DFT results

low-density a-InGaZnO4 model with ρ = 5.53 g·cm⁻³, Zn atom (bonded to 5 O at 1.90 to 2.48 Å), defect-free, melt-quenched sample 2
functional: LAK on r2SCAN geometries
remark: such values missed their lab check; a learned potential made the glass
C_Q (e²qQ/h) of ⁶⁷Zn: 34.0 MHz